r2SCAN+D3(BJ)-ATM predicts that Zr3Ti3CN2 in P31m has a heat of formation of -1.14 eV/atom.

PBEsol predicts that Au2HgSiSe4 in Pmn21 has a heat of formation of -0.13 eV/atom.

r2SCAN predicts that Cs4MgCdGe2 in C2/m has a heat of formation of -0.18 eV/atom.

MACE-MPA-0 (machine-learned potential) predicts that Ca2TaPbO6 in R3 has a heat of formation of -2.66 eV/atom.

RPA@r2SCAN gives LaAuO3 in Pm-3m a heat of formation of -1.40 eV/atom.

HSE06 gives InBi2Se4 in R-3m (remark: doubtful: it includes the strain energy of another functional's geometry) a heat of formation of -0.37 eV/atom.

LDA gives PdNiSn4 in P4/mmm (remark: doubtful: it includes the strain energy of another functional's geometry) a heat of formation of -0.32 eV/atom.

r2SCAN predicts that HfCoPdIn in P-43m (remark: doubtful: it includes the strain energy of another functional's geometry) has a heat of formation of -0.53 eV/atom.

PET-OMat-S (machine-learned potential) gives Sn3Ge7 in I-4m2 a heat of formation of 0.06 eV/atom.

r2SCAN gives K2HgSnS2Te2 in Fmm2 a heat of formation of -0.65 eV/atom.

PBEsol gives CuSbTe in Pmn21 a heat of formation of -0.01 eV/atom.

HSE06 gives Zr2HgAl in P4/mmm (remark: doubtful: it includes the strain energy of another functional's geometry) a heat of formation of -0.41 eV/atom.

r2SCAN predicts that Al2BN2Sb in P3m1 (remark: doubtful: it includes the strain energy of another functional's geometry) has a heat of formation of -0.56 eV/atom.

SCAN gives bismuth(III) phosphate in I41/a (remark: doubtful: it includes the strain energy of another functional's geometry) a heat of formation of -2.08 eV/atom. As measured, BiPO4 (monoclinic, P21/c) has a formation enthalpy of -1173 kJ/mol.

PBEsol gives Mg4Zn3O7 in R-3m a heat of formation of -2.21 eV/atom.

LDA gives KU2Se6 in Immm (remark: doubtful: it includes the strain energy of another functional's geometry) a heat of formation of -0.99 eV/atom.